Computed values

crystal, space group, case, lab value, method, remark, energy of formation [eV per atom]
Li2 Rb1 Se1 Te1 Tl1, Pm, superlattice with a 4 + 4 repeat, -, r2SCAN-L, doubtful: it includes the strain energy of another functional's geometry, -1.05
Ag2 Al3 Cu1 W2, P4mm, -, -, OFR2, doubtful: it includes the strain energy of another functional's geometry, 0.26
Cu1 Gd1 Si1, P6₃/mmc, -, -, GGA-PBEsol, -, -0.69
BiSbTe2Se2, Cm, 1 + 1 superlattice, -, r²SCAN, -, -0.22
V4AlInC2, P-6m2, 1 + 1 superlattice, -, r²SCAN, -, -0.53
Al1 Cd4 Ga1 Mg2, Amm2, superlattice with a 1 + 1 repeat, -, PET-OMAD-S (machine-learned potential), -, -0.03
Ag2 Hf1 Ti1, P2₁/m, superlattice with a 2 + 2 repeat, -, r²SCAN, -, -0.05
Co2 Ru1 W1, Pmm2, superlattice with a 3 + 3 repeat, -, GGA-PBEsol, -, 0.02
Fe3 Ge2 Mn3, Pmmm, superlattice with a 1 + 1 repeat, -, LDA, doubtful: it includes the strain energy of another functional's geometry, -0.14
NbCuNi, Pma2, 2 + 2 superlattice, -, r²SCAN, -, -0.02
Au2 Cu1, Cmcm, -, -, GGA-PBEsol, -, -0.03
ScTlCu2O4, P-3m1, 1 + 1 superlattice, -, GGA-PBEsol, -, -1.50
Ca1 Nb2 O6 Sr1, P4/mmm, superlattice with a 1 + 1 repeat, -, LDA, doubtful: it includes the strain energy of another functional's geometry, -3.19
Cu1 Ni1 Rh4 W2, P4/nmm, superlattice with a 2 + 2 repeat, -, AM05, doubtful: it includes the strain energy of another functional's geometry, -0.16
Ni1 S3 Sr1, P6₃/mmc, -, -, LDA, doubtful: it includes the strain energy of another functional's geometry, -0.99
Co2 Fe1 Ni2, P4/m, superlattice with a 1 + 1 repeat, -, MACE-MPA-0 (machine-learned potential), -, -0.01
Pb1 Zr3, I4/mmm, -, -, PET-MAD-S 1.6 (machine-learned potential), -, -0.24
Fe4 K1 Rb1 Se4, P4/nmm, superlattice with a 2 + 2 repeat, -, GGA-PBEsol, -, -0.48
Ag1 Al2 Au1 S4, P3m1, superlattice with a 1 + 1 repeat, -, RPA@r2SCAN, -, -0.88
Pt2 Sb2 Sr1, P4/nmm, -, -, PET-MAD-S 1.6 (machine-learned potential), -, -0.84
As1 Ba1 Cu1, P6₃/mmc, -, -, HSE, doubtful: it includes the strain energy of another functional's geometry, -0.93
La2Pt2CuAuZn4, P-4m2, 1 + 1 superlattice, -, GGA-PBEsol, -, -0.59
B27-titanium monoboride, -, -, "formation enthalpy = -160.2 kJ/mol, or -0.8302 eV/atom (orthorhombic, 298 K)", LDA, doubtful: it includes the strain energy of another functional's geometry, -0.87
Ag2 Al3 Cu1 Mo1 W1, P4mm, superlattice with a 1 + 1 repeat, -, HSE, -, 0.22
Cs2 Pd1 Sb2, Cmcm, -, -, AM05, doubtful: it includes the strain energy of another functional's geometry, -0.56
Cs2MnCdBr6, P-6m2, 2 + 2 superlattice, -, PET-OMat-S (machine-learned potential), not the ground state, -1.40
La2TeSO2, Aem2, 2 + 2 superlattice, -, SevenNet-l3i5 (machine-learned potential), -, -2.55
A-type lutetium oxide, P-3m1, -, "Lu2O3 (cubic, Ia-3): formation enthalpy = -1878.2 kJ/mol (298 K)", r²SCAN, -, -3.81
Ag4Au2InSn, P3m1, 1 + 1 superlattice, -, GGA-PBEsol, -, 0.02
Al1 Co2 Ni1, Fm-3m, -, -, RPA@PBEsol, doubtful: it includes the strain energy of another functional's geometry, -0.15
Ag1 Mg1 Sr2, P2₁/m, -, -, HSE, -, -0.14
Co4 Hf1 Pt1, F-43m, -, -, GGA-PBEsol, -, -0.37